{"formula": "MoTa3W4", "sg": "No. 6", "xc": "EAM (force field)", "incompressibility [GPa]": 257}
{"formula": "LiBC5", "sg": "No. 38", "xc": "PBE", "incompressibility [GPa]": 133}
{"formula": "SnSi2CGe2", "sg": "P3m1", "xc": "PBEsol", "incompressibility [GPa]": 91}
{"formula": "Ti2CO", "sg": "No. 166", "xc": "PBEsol", "incompressibility [GPa]": 244}
{"formula": "PdNaKH4", "sg": "No. 119", "xc": "PBEsol", "incompressibility [GPa]": 19}
{"formula": "TiSnAs2Te2", "sg": "Imm2", "xc": "PET-OMAD-S (machine-learned potential)", "incompressibility [GPa]": 59}
{"formula": "AgCsO", "sg": "No. 139", "xc": "PBEsol", "incompressibility [GPa]": 25}
{"formula": "Y2CN3Br", "sg": "No. 65", "xc": "PBE", "incompressibility [GPa]": 85}
{"formula": "Cu4AgNi", "sg": "No. 8", "xc": "EAM (force field)", "remark": "doubtful: it relaxed to a cell whose proportions differ from the given one's by over 8%", "incompressibility [GPa]": 89}
{"formula": "Cu3InO2", "sg": "No. 3", "xc": "MACE-MPA-0 (machine-learned potential)", "incompressibility [GPa]": 55}
{"formula": "rock-salt PbTe", "sg": "Fm-3m", "measured": "bulk modulus = 40.9 GPa (cubic, 302 K)", "xc": "MACE-MPA-0 (machine-learned potential)", "incompressibility [GPa]": 39}
{"formula": "SnFe3", "sg": "No. 225", "xc": "MACE-MPA-0 (machine-learned potential)", "incompressibility [GPa]": 161}